BiLaLi2Te4 [No. 10] | AM05 | heat of formation -0.91 eV/atom
TlK4CuO2S [P4/mmm] | MS-B86bl | heat of formation -0.84 eV/atom